formula	symmetry	method	remark	result	experiment
CeU₃O₈	Cmmm	r²SCAN+U	-	spin polarization P of the electric current 100 %	-
Y₂Co₃Ga	P6₃/mmc	r2SCAN	-	E_form -0.27 eV atom⁻¹	-
TlNpBr₄	C2/c	r²SCAN+rVV10 shifted to the HSE06 gap	-	static refractive index n(0) 1.96; optical dielectric constant 3.84; 589 nm refractive index 2.03; optical anisotropy Δn in the long-wavelength limit 0.095; Δn at 589 nm 0.129; Abbe number 16	-
Ba8IrPt2In	P2/m	r2SCAN	-	principal component of the electric field gradient at the indium site 6.38 ×10²¹ V/m²; quadrupole asymmetry parameter for indium 0.55; magnitude of C_Q(In) 119 MHz; highest-frequency In NQR line 19.4 MHz	-
Ti₄MnIr	P4/mmm	r2SCAN	-	3d-projected electron count per Ti site in the occupied bands 2.9; barycentre of the filled part of the Ti 3d band referenced to the Fermi energy -1.50 eV; 3d-projected electron count per Mn site in the occupied bands 5.9; barycentre of the filled part of the Mn 3d band referenced to the Fermi energy -1.83 eV; 5d-projected electron count per Ir site in the occupied bands 8.0; barycentre of the filled part of the Ir 5d band referenced to the Fermi energy -3.69 eV	-
Ca₅MnPb₃	P6₃/mcm	r2SCAN	-	principal component of the electric field gradient at the manganese site -2.13 ×10²¹ V/m²; quadrupole asymmetry parameter for manganese 0.00; magnitude of C_Q(Mn) 17.0 MHz; highest-frequency Mn NQR line 5.10 MHz; principal component of the electric field gradient at the lead site -29.9 ×10²¹ V/m²; quadrupole asymmetry parameter for lead 0.42	-
Na₂CeSb₂S₆	C2/m	r²SCAN+rVV10	-	m*_h,b 0.61 mₑ; m_h* (9° from a*) 0.83 mₑ; valence-band hole effective mass at an angle of 9° to c 5.2 mₑ	-
ThPaSi₂O₈	I4̄m2	r2SCAN	-	minimum silicon–oxygen bond distance d_min 1.63 angstrom; minimum protactinium–oxygen bond distance d_min 2.35 angstrom; minimum thorium–oxygen bond distance d_min 2.36 angstrom	-
La₁₃Gd₃O₂₄	P1	r2SCAN	-	Pugh's ratio B/G 2.75; v_l 5.43 km s⁻¹; transverse wave speed c_T 2.69 km s⁻¹; average speed of sound 3.02 km s⁻¹; Debye temperature 343 K; minimum lattice contribution to the thermal conductivity 0.88 W/mK	-
Fe₃Co₄Ga	P4/mmm	r2SCAN	metallic, and in good metals electrons carry most of the heat	Pugh's ratio B/G 1.79; v_l 6.47 km s⁻¹; transverse wave speed c_T 3.66 km s⁻¹; average speed of sound 4.07 km s⁻¹; Debye temperature 537 K; minimum lattice contribution to the thermal conductivity 1.5 W/mK	-
V₆MnNi	Pm3̄	r2SCAN	-	magnetization M 0.01 μ_B/atom	-
Ba6Ti2Nb10Si8O51	P1	r2SCAN	-	minimum silicon–oxygen bond distance d_min 1.61 angstrom; minimum titanium–oxygen bond distance d_min 1.73 angstrom; minimum niobium–oxygen bond distance d_min 1.80 angstrom; minimum barium–oxygen bond distance d_min 2.82 angstrom	-
NH₄CuWSe₄	P1	HSE06	-	theoretical direct gap E_g^dir 2.21 eV; theoretical band gap including spin-orbit coupling 1.72 eV; theoretical SOC-corrected minimum direct gap 2.18 eV	-
HfO(SO₄)	C2/c	r2SCAN	-	energy above hull (E_hull) 18 meV/atom; energy of cohesion 5.77 eV atom⁻¹; density 5.11 g/cm3; formation energy E_f calculated with spin–orbit coupling (SOC) -2.410 eV atom⁻¹	-
CeAsO₃	P2₁/m	r²SCAN+U	-	mean Bader atomic volume of cerium 17.4 Å3; mean Bader atomic volume of arsenic 12.4 Å3; mean Bader atomic volume of oxygen 13.2 Å3	-
SrSn3S4	Pm	r²SCAN+rVV10	-	∂E_g/∂p -6.1 meV/GPa; theoretical ∂E_g/∂(ln V) 0.25 eV; theoretical dE_g^dir/d ln V 0.46 eV; modulus of hydrostatic compression 40.9 GPa	-
Rb2HgUCl6	P21/m	r²SCAN+rVV10	-	E_form -2.01 eV atom⁻¹	-
LaRhSe₃	Pnma	r²SCAN + SOC	-	spin splitting ΔE_VB 0.00 meV; spin-splitting parameter α of the valence band 0.00 eV Å; spin splitting Δ_CB 0.00 meV; conduction-band spin-splitting constant α 0.00 eV Å	-
Cu5Mn2O2(PO4)4	C2	r²SCAN+U	-	mean Bader atomic volume of copper 10.7 Å3; mean Bader atomic volume of manganese 7.8 Å3; mean Bader atomic volume of phosphorus 2.8 Å3; mean Bader atomic volume of oxygen 13.7 Å3	-
RbGdCdTe₃	Cmcm	r²SCAN+rVV10 shifted to the HSE06 gap	-	theoretical optical absorption onset relative to E_g 0.26 eV; lowest photon energy with direct absorption coefficient α_dir ≥ 10 μm⁻¹ 2.90 eV; direct absorption coefficient at 589 nm 0.00 per μm; ideal solar conversion efficiency of a 0.5 micron thick PV cell without phonon-assisted absorption 11.9 %	-
Tl₂Sc₂PaSe₆	C2/m	r²SCAN+rVV10	-	magnetization M 0.00 μ_B/atom	-
Rb3Ag2PdCl9	P-3m1	r²SCAN+rVV10	-	L* value 62; CIE a* 2; colour coordinate b* 32; colour coordinate C* (CIELAB) 32	-
ZrMo₂O₈	P3̄1c	r²SCAN+rVV10	-	∂E_g/∂p -7.5 meV/GPa; theoretical ∂E_g/∂(ln V) 0.21 eV; theoretical dE_g^dir/d ln V -0.16 eV; modulus of hydrostatic compression 27.4 GPa	bulk modulus = 17 GPa (α)
MgAu₆Zn₂	P3̄m1	r2SCAN	-	intensity reflection coefficient at 450 nm 63 %; intensity reflection coefficient at 550 nm 75 %; intensity reflection coefficient at 633 nm 85 %; intensity reflection coefficient at 650 nm 86 %	-